- a-HfO2 with a surface OH coverage of 6.7 per nm², reaction [C2H3O2]* + Hf(MeCp)2Me2 → Me* + [C2H3O2]Hf(MeCp)2Me* (Hf(MeCp)2Me2 = dimethylbis(methylcyclopentadienyl)hafnium) at a full inhibitor layer of acetic acid (bound by AcOH + OH* → C2H3O2* + H2O; 6.7 per nm²), less one molecule per cell,, supercell area of 1.19 nm²: ωB97M-V//r2SCAN+rVV10 (remark: not checked against measurements; one patch of a glass that a learned potential made) apparent barrier (transition state vs. separated reactants) 0.66 eV, energy barrier with respect to the adsorbed state 1.61 eV, energy of the adsorbed products relative to the separated reactants 0.28 eV
- α-quartz SiO2(0001) with a geminal silanol density of 9.7 nm⁻², etch step (*O)SiF3 + HCl(g) + H2O(g) → *OH + H2O(g) + SiClF3(g) (HCl breaking the last Si-O back bond, with H2O as the proton's relay; once the site has reacted with 1 HF), in-plane cell area of 1.44 nm²: r2SCAN+rVV10 (remark: this method missed its lab check on barriers) E(TS) − E(separated reactants) 0.21 eV, activation energy of the reverse reaction starting from the adsorbed products 0.86 eV
- amorphous Al2O3 with 7.2 OH per nm², reaction [C4H10Si]H* + MoCl5 → [C4H10Si]MoCl4* + HCl at a full inhibitor layer of butylsilane (bound by SiH3(nBu) + H* → SiC4H11* + H2; 2.7 per nm²), less one molecule per cell,, 1.11 nm² cell: optB88-vdW//r2SCAN+rVV10 (remark: not checked against measurements; one patch of a glass that a learned potential made; the slab has a lower form) apparent barrier (transition state vs. separated reactants) -0.19 eV, energy barrier with respect to the adsorbed state 1.16 eV, energy of the adsorbed products relative to the separated reactants -0.55 eV, overall energy change of reaction from isolated reactants to isolated products -0.20 eV
- bare Ru(0001) slab, reaction RuCpEt(CO)2 → Ru(C5H5)Et(CO)* + CO* (RuCpEt(CO)2 = dicarbonyl(cyclopentadienyl)(ethyl)ruthenium) at a full inhibitor layer of acetic acid (bound by AcOH → C2H3O2* + ½ H2; 7.6 per nm²), supercell area of 1.57 nm²: rev-vdW-DF2//r2SCAN+rVV10 (remark: not checked against measurements; a surface atom is drawn up, over an unknown barrier; the top may be a constrained point on the way into the layer) apparent barrier (transition state vs. separated reactants) 4.84 eV, change in transition-state energy due to the inhibitor (inhibited − uninhibited, most favorable site on each) 7.49 eV
- amorphous Si3N4 with 4.3 NH2 and 4.3 NH per nm², reaction N-H* + Mo(NtBu)2(NMe2)2 → N-Mo(NtBu)2(NMe2)* + HNMe2 (Mo(NtBu)2(NMe2)2 = bis(tert-butylimido)bis(dimethylamido)molybdenum) at a full inhibitor layer of acetic acid (bound by AcOH + NH2* → C2H3O2* + NH3; 4.3 per nm²), 1.16 nm² cell: rev-vdW-DF2//r2SCAN+rVV10 (remark: not checked against measurements; an unconfirmed saddle; its edge-sharing tetrahedra may be unusually reactive; one patch of a glass that a learned potential made; the slab has a lower form) apparent barrier (transition state vs. separated reactants) 1.54 eV, change in transition-state energy due to the inhibitor (inhibited − uninhibited, most favorable site on each) 1.76 eV
- bare W(110) slab, reaction Hf(NEtMe)4 → C12H31HfN4* + H* (by C-H scission; Hf(NEtMe)4 = tetrakis(ethylmethylamido)hafnium) at a full inhibitor layer of butylphosphonic acid (bound by BuPO3H2 → PC4H10O3* + ½ H2; 5.4 per nm²), supercell area of 1.48 nm²: optB88-vdW//r2SCAN+rVV10 (remark: not checked against measurements; from a constrained structure, not a true saddle) apparent barrier (transition state vs. separated reactants) 7.25 eV, energy barrier with respect to the adsorbed state 8.24 eV, change in transition-state energy due to the inhibitor (inhibited − uninhibited, most favorable site on each) 9.97 eV
- bare Cu(111) slab, reaction [C4H10N]* + Hf(NMe2)4 → NMe2* + [C4H10N]Hf(NMe2)3 (Hf(NMe2)4 = tetrakis(dimethylamido)hafnium) at a full inhibitor layer of butylamine (bound by BuNH2 → C4H10N* + ½ H2; 6.1 per nm²), supercell area of 1.48 nm²: r2SCAN+rVV10 (remark: not checked against measurements; a surface atom is drawn up, over an unknown barrier; an inhibitor lifts off the surface, over an unknown barrier; includes a rearrangement of the surface; the top may be a constrained point on the way into the layer) apparent barrier (transition state vs. separated reactants) 2.88 eV
- bare TiN(100), reaction HfCl4 → HfCl3* + Cl* at a full inhibitor layer of bis(dimethylamino)dimethylsilane (bound by SiMe2(NMe2)2 → SiC4H12N* + C2H6N*; 1.1 per nm²), 1.78 nm² cell: optB88-vdW//r2SCAN+rVV10 (remark: not checked against measurements) apparent barrier (transition state vs. separated reactants) -2.09 eV, change in transition-state energy due to the inhibitor (inhibited − uninhibited, most favorable site on each) -0.25 eV